Calculated properties

At the rVV10 level, HfZrTiS6 (hafnium zirconium titanium sulfide) [P3m1] (+1.5% uniaxial strain along [11-20]) (remark: without LO-TO splitting) shows an ω_max(Γ) of 342 cm⁻¹.
At the r²SCAN level, MgZn8 intermetallic [I4/mmm] (remark: without LO-TO splitting) shows an ω_max(Γ) of 256 cm⁻¹.
At the rigid-ion Morse (force field) level, MgAl2SnO6 (magnesium aluminum tin oxide) [R3] (remark: without LO-TO splitting) shows an ω_max(Γ) of 833 cm⁻¹.
At the r²SCAN level, Al3Ga2N3P2 [R3m] (remark: without LO-TO splitting) shows an ω_max(Γ) of 734 cm⁻¹.
At the PET-OMAD-S (machine-learned potential) level, Zr2S [P63/mmc] (+0.75% uniaxial strain along [0001]) (remark: without LO-TO splitting) shows an ω_max(Γ) of 321 cm⁻¹.
At the rVV10 level, ZrMo2O8 [C2/m] (+3.38% shear strain between [100] and [010]) (remark: without LO-TO splitting) shows an ω_max(Γ) of 955 cm⁻¹.
According to PET-MAD-S 1.6 (machine-learned potential), Hg6S5Se [P3m1] (remark: without LO-TO splitting) has an ω_max(Γ) of 275 cm⁻¹.
At the rVV10 level, PCl3 [P63] (at 0.5 GPa) (remark: without LO-TO splitting) shows an ω_max(Γ) of 466 cm⁻¹.
According to SevenNet-l3i5 (machine-learned potential), WO3 (tungsten oxide) [Pm-3m] (+3.6% biaxial strain in the (111) plane) (remark: without LO-TO splitting) has an ω_max(Γ) of 576 cm⁻¹.
According to GGA-PBEsol, BaMg2S3 (barium magnesium sulfide) [P-3m1] (remark: without LO-TO splitting) has an ω_max(Γ) of 342 cm⁻¹.
At the r²SCAN level, Al3PSb2 [I-4m2] (remark: without LO-TO splitting) shows an ω_max(Γ) of 389 cm⁻¹.
At the HSE level, zinc-blende CoN (remark: without LO-TO splitting) shows an ω_max(Γ) of 683 cm⁻¹.
According to r²SCAN, RbKCdO2 [I4mm] (remark: without LO-TO splitting) has an ω_max(Γ) of 634 cm⁻¹.
According to HSE, RaS2 (radium sulfide) [C2/c] (+1.6% biaxial strain in the (001) plane, other dimensions held) (remark: without LO-TO splitting) has an ω_max(Γ) of 489 cm⁻¹.
At the HSE level, Pt3Rh [Pm-3m] (at 2 GPa) (remark: without LO-TO splitting) shows an ω_max(Γ) of 212 cm⁻¹.
According to r²SCAN, K3AlP2 (potassium aluminum phosphide) [Ibam] (+0.8% biaxial strain in the (001) plane) (remark: without LO-TO splitting) has an ω_max(Γ) of 369 cm⁻¹.
At the rev-vdW-DF2 level, Mg2Ga2Se5 (magnesium gallium selenide) [P-3m1] (remark: without LO-TO splitting) shows an ω_max(Γ) of 320 cm⁻¹.
According to GGA-PBEsol, Fe2Co intermetallic [P-3m1] (-1.5% biaxial strain in the (0001) plane) (remark: without LO-TO splitting) has an ω_max(Γ) of 306 cm⁻¹.
At the MACE-MPA-0 (machine-learned potential) level, InSn intermetallic [P4/mmm] (at 4 GPa) (remark: doubtful: it relaxed to a cell whose proportions differ from the given one's by over 8%; without LO-TO splitting) shows an ω_max(Γ) of 124 cm⁻¹.
At the SevenNet-l3i5 (machine-learned potential) level, InSiTe4TlZn [I222] (+1.5% uniaxial strain along [100]) (remark: without LO-TO splitting) shows an ω_max(Γ) of 326 cm⁻¹.
According to HSE, SrPbP (strontium lead phosphide) [P4/nmm] (at 3 GPa) (remark: without LO-TO splitting) has an ω_max(Γ) of 346 cm⁻¹.
At the GGA-PBEsol level, Hf2N (hafnium nitride) [I4_1/amd] (remark: without LO-TO splitting) shows an ω_max(Γ) of 561 cm⁻¹.
At the r²SCAN level, Ti2ZnPb intermetallic [P4/mmm] (on the lattice of Ti2ZnGa) (remark: without LO-TO splitting) shows an ω_max(Γ) of 350 cm⁻¹.
According to GGA-PBEsol, Ca4Bi6O13 (calcium bismuth oxide) [Amm2] (at 20 GPa) (remark: without LO-TO splitting) has an ω_max(Γ) of 748 cm⁻¹.
According to GGA-PBEsol, TaTi2AlB (tantalum titanium aluminum boride) [P4/mmm] (remark: without LO-TO splitting) has an ω_max(Γ) of 743 cm⁻¹.
According to GGA-PBEsol, PdSnSb2 (palladium tin antimonide) [Cmmm] (remark: without LO-TO splitting) has an ω_max(Γ) of 188 cm⁻¹.
According to optB88-vdW, ITeY [Pmmn] (remark: without LO-TO splitting) has an ω_max(Γ) of 179 cm⁻¹.
According to PET-OMat-S (machine-learned potential), BaPt2As (barium platinum arsenide) [I-42d] (-3% uniaxial strain along [110], other dimensions held) (remark: without LO-TO splitting) has an ω_max(Γ) of 317 cm⁻¹.
According to r²SCAN, Pb7C3 [Imm2] (remark: without LO-TO splitting) has an ω_max(Γ) of 510 cm⁻¹.
At the r²SCAN level, RbKO6 (rubidium potassium oxide) [C2/m] (remark: without LO-TO splitting) shows an ω_max(Γ) of 1360 cm⁻¹.
According to HISS, Be2Nb intermetallic [P6/mmm] (remark: without LO-TO splitting) has an ω_max(Γ) of 728 cm⁻¹.
At the SevenNet-l3i5 (machine-learned potential) level, Si5CGe4 [R3m] (-3% uniaxial strain along [0001]) (remark: without LO-TO splitting) shows an ω_max(Γ) of 710 cm⁻¹.